Simulation summary

Compound & Space group & Case & Method & Theoretical band-gap energy [eV] & experimental value \\
\hline
intermetallic SrCaCdGa & F-43m & - & HSEsol & 0.00 & - \\
tantalum niobium carbide (TaNb2C2) & Immm & - & LDA & 0.00 & - \\
TaRh & Pmma & on the lattice of MoRh & HISS & 0.00 & unstrained TaRh (phase not stated): band gap 0 eV (a metal, no gap) \\
intermetallic Ca2Cu2In & Immm & - & HSEsol & 0.00 & - \\